{"formula": "VFeAlC", "sg": "P-3m1", "xc": "r²SCAN", "Fermi-level density of states [per eV per atom]": 0.51}
{"formula": "Mn4(PO4)3", "sg": "P-1", "xc": "r2SCAN+U", "mean Bader effective charge Q_B of Mn [e]": 1.67, "mean Bader effective charge Q_B of P [e]": 3.88, "mean Bader effective charge Q_B of O [e]": -1.53}
{"formula": "LiGeNbO5", "sg": "Pnma", "xc": "r²SCAN", "C11 [GPa]": 159, "C12 [GPa]": 67.0, "C13 [GPa]": 63.9, "C22 [GPa]": 249, "C23 [GPa]": 82.8, "C33 [GPa]": 140}
{"formula": "Sc2Pt3Al", "sg": "R-3m", "xc": "r²SCAN", "free-carrier plasma energy without interband screening [eV]": 4.52, "lowest unscreened intraband plasma energy over electric-field directions [eV]": 3.31, "ħω of the lowest plasmon [eV]": 16.84, "total solar absorptance of an opaque surface [%]": 41, "luminous transmittance T_lum for a 10 nm thin film [%]": 25, "bandwidth of hyperbolic dispersion [eV]": 0.00}
{"formula": "SrGa2(SeO3)4", "sg": "P-1", "xc": "r2SCAN shifted to the HSE06 gap", "direct absorption onset at α = 1 μm⁻¹ [eV]": 5.74, "calculated E_onset − E_g [eV]": 0.05, "direct absorption onset at α = 10 μm⁻¹ [eV]": 5.90, "α at 589 nm (direct transitions only) [per μm]": 0.00, "η_max of an ideal 0.5 μm thick solar cell (direct transitions only) [%]": 0.0}
{"formula": "NaMgBi", "sg": "P4/nmm", "xc": "r2SCAN+rVV10", "basal-plane hole effective mass [m₀]": 0.27, "hole effective mass along the c axis [m₀]": 1.4}
{"formula": "Sc2In3", "sg": "P4/m", "xc": "r²SCAN", "bulk modulus (K) [GPa]": 68.7}
{"formula": "TlCd2PaO6", "sg": "R3", "xc": "HSE", "calculated band gap E_g [eV]": 2.96}
{"formula": "Pd5Pt6Bi", "sg": "Immm", "xc": "r²SCAN", "intensity reflection coefficient at 450 nm [%]": 62, "intensity reflection coefficient at 550 nm [%]": 68, "intensity reflection coefficient at 633 nm [%]": 70, "intensity reflection coefficient at 650 nm [%]": 70}
{"formula": "Ca4AcO(BO3)3", "sg": "Cm", "xc": "r²SCAN", "mean Bader effective charge Q_B of Ca [e]": 1.62, "mean Bader effective charge Q_B of Ac [e]": 2.29, "mean Bader effective charge Q_B of B [e]": 2.40, "mean Bader effective charge Q_B of O [e]": -1.60}
{"formula": "NbSeCl3", "sg": "P2/c", "xc": "r2SCAN+rVV10", "average atomic basin volume of niobium from Bader analysis [Å³]": 12.1, "average atomic basin volume of selenium from Bader analysis [Å³]": 27.9, "average atomic basin volume of chlorine from Bader analysis [Å³]": 27.6}
{"formula": "CaAu3Ga3", "sg": "P2_1/m", "xc": "r²SCAN", "bandwidth of hyperbolic dispersion [eV]": 0.00, "average interband ε₂ between 800 and 2500 nm": 67}
{"formula": "Ba2LaIrO6", "sg": "R-3", "xc": "HSE", "calculated band gap E_g [eV]": 1.03}
{"formula": "Tl2Pt5S6", "sg": "P2_1/c", "xc": "r²SCAN", "C44 [GPa]": 14.3, "C55 [GPa]": 19.3, "C66 [GPa]": 40.1, "C15 [GPa]": 5.0, "C25 [GPa]": 6.4, "C35 [GPa]": -7.1}
{"formula": "Sc4CoGe8", "sg": "Pmm2", "xc": "r²SCAN", "volume per atom [Å^3/atom]": 17.7}
{"formula": "TlPbNpBr6", "sg": "P-31c", "xc": "r2SCAN+U", "Np local moment [μ_B]": 3.78}
{"formula": "BaPbCr2O8", "sg": "C2/m", "xc": "r²SCAN", "average atomic basin volume of barium from Bader analysis [Å³]": 25.5, "average atomic basin volume of lead from Bader analysis [Å³]": 21.6, "average atomic basin volume of chromium from Bader analysis [Å³]": 7.3, "average atomic basin volume of oxygen from Bader analysis [Å³]": 17.4}
{"formula": "BaRu2BP", "sg": "I4mm", "xc": "r²SCAN", "EFG V_zz (P) [×10²¹ V/m²]": -1.56, "asymmetry parameter of the electric field gradient at P": 0.00}
{"formula": "Ba3CaU2O9", "sg": "P-3m1", "xc": "r2SCAN+U", "2p orbital population per O atom (occupied states)": 4.9, "VBM-referenced center of mass of the occupied O 2p partial DOS [eV]": -2.94}
{"formula": "Sn4SbTe2Se", "sg": "P2/m", "xc": "r2SCAN+rVV10", "Im ε_inter at ħω = 3 eV": 14, "Im ε_inter at ħω = 5 eV": 2.8}
{"formula": "CuBr2", "sg": "C2/m", "xc": "r2SCAN+rVV10", "VB1–VB2 splitting in the spin channel of the VBM [eV]": 0.03}
{"formula": "C18H12N2O4", "sg": "P-1", "xc": "r2SCAN+rVV10", "B/G": 2.06, "v_l [km s⁻¹]": 3.70, "transverse speed of sound [km s⁻¹]": 2.01, "Debye sound velocity v_D [km s⁻¹]": 2.24, "T_D [K]": 309, "minimum lattice thermal conductivity [W/m·K]": 0.92}
{"formula": "Mg2Si2AsP3", "sg": "C2", "xc": "r²SCAN", "volume per atom [Å^3/atom]": 21.4}
{"formula": "Fr3PaS4", "sg": "Cmmm", "xc": "r2SCAN+rVV10", "Pa–S nearest-neighbor distance [Å]": 2.52, "Fr–S nearest-neighbor distance [Å]": 3.39}